Computed values

orthorhombic Ir₂In₂Ga (space group Ibam) / DFT-r2SCAN / N(E_F) including spin-orbit coupling: 0.36 per eV per atom
Ba2SnGe (space group P21/m) / DFT-r2SCAN / N(E_F) including spin-orbit coupling: 0.25 per eV per atom
tetragonal Ba₂Pt₃AuSn₄ (space group P4̄m2) / DFT-r2SCAN / N(E_F) including spin-orbit coupling: 0.49 per eV per atom
tetragonal Ca₂FePt₃Ge₄ (space group P4̄m2) / DFT-r2SCAN / N(E_F) including spin-orbit coupling: 0.39 per eV per atom